Calculated properties

| compound | space group | system | functional | remark | result |
|---|---|---|---|---|---|
| amorphous phase of InGaZnO4 (270 K/ps quench) | - | O atom (bonded to 1 In and 2 Zn; 3.47 Å from the defect) at an O vacancy holding one H (charge +1; as H on metal; the missing O was bonded to 1 In, 1 Ga and 2 Zn; nearest metals Ga at 1.9 Å, Zn at 2.4 Å, Zn at 2.5 Å, In at 2.8 Å and Ga at 3.3 Å) | HSE06 on r²SCAN geometries | such values missed their lab check; a learned potential made the glass | C_Q(¹⁷O) 5.23 MHz |
| amorphous In-Zn oxide (In:Zn = 1:1) | - | O atom (bonded to 1 In and 2 Zn; 2.87 Å from the defect) at an O vacancy (charge +2; the missing O was bonded to 3 In and 1 Zn; nearest metals In at 2.1 Å, Zn at 2.5 Å, In at 2.6 Å, In at 2.6 Å and In at 3.5 Å) | r2SCAN meta-GGA | such values missed their lab check; a learned potential made the glass; includes a lasting rearrangement of the glass; the sign means little, as η is near 1 | C_Q(¹⁷O) 4.23 MHz; quadrupolar asymmetry parameter ηQ 0.92 |
| amorphous 4:2:3 indium-gallium-zinc oxide | - | In atom (with a share of the trapped electrons; neighbours O at 2.18, 2.19, 2.20 and 2.30 Å; nearest metal In at 3.03 Å; 1.41 Å from the defect) at an O vacancy holding one H (charge -1; as H on metal; the missing O was bonded to 1 In, 1 Ga and 2 Zn; nearest metals In at 1.4 Å, In at 2.1 Å, In at 2.1 Å, Zn at 3.0 Å and Ga at 3.4 Å) | HSE06 on r²SCAN geometries | such values missed their lab check, which had only other elements; a learned potential made the glass; metals trap two of the electrons, and in HSE06 such forms are almost never as stable as charge +1; the sign means little, as η is near 1 | ¹¹⁵In nuclear quadrupole coupling constant (C_Q) -131 MHz; quadrupolar asymmetry parameter ηQ 0.88 |
| alpha-Al2O3 | R-3c | Ca on Al's site, net spin 3 μB at charge +2 and 2 μB at charge +1 | HISS | the spin is unsure; from an extrapolated curve; such values missed their lab check | energy released on relaxing charge state +2 from the equilibrium geometry of charge state +1 to its own 1.48 eV; SHR in charge state +2, from the geometry of charge state +1 23 |
| RuAl | Pm-3m, cubic | free-standing (110) nanofilm (thickness 0.63 nm), thickness of 3 atomic planes | PBEsol on rescaled r²SCAN geometries | not checked against measurements | E − E_bulk per atom at 0 K 0.657 eV/atom; effective surface energy γ_eff at 0 K (excess energy per nominal area) 2.52 J/m2 |
| 4H-SiC with SiO2 films on its polar faces | - | mean line of the regular Si atoms inside the amorphous SiO2 in a stack | r²SCAN ΔSCF on HSE06 geometries | one small model of the interface; includes this model's interface dipole | XPS binding energy of Si 2p with respect to the valence band edge of 4H-SiC, calibrated to a single experimental line 102.15 eV |
| wurtzite GaN containing 33.3 at.% indium relative to total cations | - | (0001) film biaxially strained by -1%, one Ga32In16N48 SQS, P reversal in 48 f.u., lowest path found, path unconstrained | HSE06 on r²SCAN+rVV10 geometries | not checked against measurements | barrier height for polarization switching 104.2 meV per formula unit |
| gas-phase dissociative electron attachment e⁻ + AlMe2(GeH3) → AlMe(GeH3) + CH3⁻ | - | - | PBE0-D3(BJ)//ωB97X-D3(BJ) | not checked against measurements | thermodynamic energy threshold E_thr at 0 K 3.38 eV |
| TiSi2 | Fddd | cleavage on the (101) plane, C54 structure, axes b < a < c, cut between atomic planes 1.03 Å apart, with Si outermost on both sides | r2SCAN meta-GGA | - | surface broken bond density Db 49.4 per nm²; constrained (uniaxial-strain) modulus M normal to the plane 278 GPa |
| *CH3C(C)CC(CH)CH2 + *O → *CH2C(C)CC(CH)CH2 + *OH on Ru(10-15) | - | - | optB88-vdW//rev-vdW-DF2 | the same calculation in rev-vdW-DF2 missed its lab check | ΔE‡ from the separately adsorbed reactants 1.24 eV |
| H_i in a-In-Ga-Zn-O (In:Ga:Zn = 4:1:1) | - | sample #2 (174 atoms), Fermi level at the CBM, relative to ½H2 | HSE06 hybrid DFT | a learned potential made the glass; the activation energy is too high, to judge by measurements | formation plus migration energy for long-range diffusion, from the lowest-energy site, charge state +1 0.02 eV |
| molybdenum substituting for silicon at the (211) twin boundary in C11b MoSi2 | - | 1 antisite/0.85 nm² | r2SCAN meta-GGA | not checked against measurements | Rice-Wang change in work of separation per antisite atom, with the antisite atom left at its as-cleaved site (negative = embrittling) 0.80 eV; change in the work of separation per area (antisite atom left where the cleavage finds it) 0.15 J/m²; free-surface segregation energy from a substitutional site in bulk MoSi2 (negative if bound) (antisite atom left where the cleavage finds it) -2.34 eV |
| gaseous GaMe2(CH2Ph) | - | name: (benzyl)dimethylgallium | B2GP-PLYP-D3(BJ)//ωB97X-D3(BJ) | not checked against measurements | adiabatic IP 7.48 eV; adiabatic EA 0.17 eV; VDE (anion) 0.89 eV |
| beta-Ga2O3 | - | Cu-for-Ga substitution (Cu_Ga), 4i Wyckoff site, 6 O neighbours, mean distance 2.00 Å, chemical potentials set to the elemental phases | r²SCAN with HSE06 band edges | not checked against measurements | E_form (EF at midgap) 4.05 eV; thermodynamically stable charge state at EF = E_VBM + Eg/2 0.00 e |
| scission of Al(C2H5)Cl* into Al(C2H5)* and Cl* on γ-TiAl(110) terminated by Al | - | - | harmonic transition-state theory on RPBE//rev-vdW-DF2 | - | log10 k_fwd (s⁻¹) at 200 °C 10.7; log10 k_fwd (s⁻¹) at 300 °C 11.1; log10 k_fwd (s⁻¹) at 400 °C 11.3; log10 kb (s⁻¹ per site, unit coverages) at 300 °C 11.8 |
| Al | Fm-3m, cubic | complex of substitutional Cu_Al with off-centre F_Al, separated by 3.34 Å, their lattice sites by 2.82 Å, 1 host atom adjacent to both, 3 Al around F, 108-site supercell | r2SCAN meta-GGA | - | change in relaxation volume upon pair formation 0.4 Å³; maximum host-atom displacement 0.19 angstrom; q_Bader(Cu) -0.94 e; shortest Cu-Al interatomic distance 2.64 angstrom; Cu off-site displacement 0.18 angstrom; q_Bader(F) -1.05 e |
| AlN(10-10), with one NH2 on each top Al and one H on each top N | - | band of the rock of NH2 bonded to Al (mixed with the wag of NH2 bonded to Al; the lower in wavenumber of 2 such; 4 modes per cell) at the reacting site after the step N-H* + HfCl4 → N-HfCl3* + HCl, 0.9 nm² cell | HSE06-D3(BJ) | the product may have lower forms; less sure, as it couples to atoms that were held | intensity-weighted band center in the harmonic approximation 693 cm^-1 |
| 3C-SiC | F-43m | interstitial N, 3C polytype, charge 0, spin 1/2, about C2v symmetry, nucleus: Si with 4 C at 1.79 to 1.90 Å, 1.79 Å from the atom with the most spin, mean of 2 alike | HSE06 hybrid DFT | - | Voronoi spin population of the atom 0.010 electrons; integrated s spin density inside the atomic PAW sphere -0.004 electrons; Np↑ − Np↓ in the atom's PAW sphere -0.011 electrons; d-projected spin magnetization within the atom's PAW sphere 0.014 electrons |
| clean Ru(0001) vs. SiOCH modelled as methylated a-SiO2 with 2.8 Si-CH3/nm² and 1.4 OH/nm² | - | initial uptake of bis(ethylcyclopentadienyl)ruthenium after the inhibitor (dimethylamino)trimethylsilane (100 Pa; a layer with a one-molecule gap in each cell wherever it stays, which leaves SiOCH with none), 10 Pa precursor partial pressure | transition-state theory on optB88-vdW//r²SCAN+rVV10 (no better than guessing on published processes) | r2SCAN+rVV10 missed its lab check on sticking probabilities; first steps on ideal surfaces, not a film's selectivity; one patch of a glass that a learned potential made; the limits are for a further step that takes 1 s or no time; the slab may have a lower form; this approach missed its lab check on selectivity; uptake on Ru(0001) may be too high; uptake on SiOCH may be too high | log10 uptake-rate ratio, Ru(0001) over SiOCH, at 150 °C (lower bound) 14.4; orders of magnitude by which uptake on Ru(0001) is faster than on SiOCH at 150 °C, upper limit 18.1 |
| H_i defect in amorphous In-Ga oxide, cation ratio In:Ga = 3:1 | - | 180-atom supercell, sample 8 | HISS + transition-state theory with r²SCAN prefactors | a learned potential made the glass; the activation energy is too high, to judge by measurements | log10(D [cm²/s]) (q = +1, T = 100 °C) -22.9; log10(D [cm²/s]) (q = +1, T = 200 °C) -18.4; log10(D [cm²/s]) (q = +1, T = 300 °C) -15.4; log10(D [cm²/s]) (q = +1, T = 400 °C) -13.3 |
| clean (111) surface of bixbyite In2O3 | - | top In atom (originally bonded to 5 O) carrying 3 SCH3 (the surface has 3 H on its O atoms), 1.78 nm² slab cell | r²SCAN+rVV10 | a state may be metastable | atoms-in-molecules (AIM) Bader charge of In 1.61 e; total ligand charge by Bader partitioning -1.33 e; Δz of the In atom (positive outward) 1.55 angstrom; minimum bond length of the In atom to the surface 2.10 angstrom; remaining back-bond count of the In atom to the surface 2 |
| the reaction CHCHCHCHC* → CHCHC* + C2H2* on Mo(321) | - | - | RPBE//rev-vdW-DF2 | not checked against measurements | reaction energy with each species adsorbed separately -0.88 eV |
| the second intermediate in the aqueous cleavage of the Si-Si bond of SiH2(OH)-SiH2OH (a cluster model of silicon) by HF | - | 3 further explicit waters, etchant at 1 mol/L, associative path; at this point: with the bond broken and a new group on the center | B3LYP-D4/C-PCM | - | Si–Si(leaving group) distance 4.225 angstrom; d(Si–F) of the new bond 1.629 angstrom; angle between the newly bound group and the leaving group at the reaction center 97 degrees |
| Σ21 (4-21)[11-2] symmetric tilt grain boundary in CsCl-type NiAl | - | - | r²SCAN + Landauer transport | this method missed its lab check on pure metals' clean boundaries | AR 0.620 fΩ m²; mean electron reflectivity 38.9 %; ballistic Landauer conductance per unit area 0.6273 ×10¹⁵ S/m² |